DFT results

Compound  Symmetry  Method  E_form [eV per atom]
Sm18Si4As17  P-3m1  DFT-r2SCAN  -1.60
Ba₆In₂O₉  I4/m  DFT-r2SCAN  -2.52
Li₇SrCo₁₀Al₁₂  P4/nmm  DFT-r2SCAN  -0.36
Li₂Mg₁₂ScInS₁₆  P4/mmm  DFT-r2SCAN  -1.64
BaBeSiO₂F₄  P2₁/m  DFT-r2SCAN  -3.59
NiIrSi₄  P4/mmm  DFT-r2SCAN  -0.47
Hf₄Ta₂TlPbB₈  P3m1  DFT-r2SCAN  -0.74
Al₄Nb₃O₁₄  P1̄  DFT-r2SCAN  -2.97
Sc₄SbAs₃  Pm3̄m  r²SCAN+rVV10  -1.44
Cu₂₃O₁₂  P1̄  DFT-r2SCAN  -0.49
PbAl₂O(BO₃)₂  R3̄c  DFT-r2SCAN  -2.67
SrAu2O4  I41/a  HSEsol  -1.11
Ag23SnTcSb7O32  C2  DFT-r2SCAN  -0.79
Ac₂BeO₄  P2₁/c  DFT-r2SCAN  -3.42
aeschynite-type YFeWO₆  -  r²SCAN+U  -2.64
Sn₅O₆  P2₁/c  DFT-r2SCAN  -1.50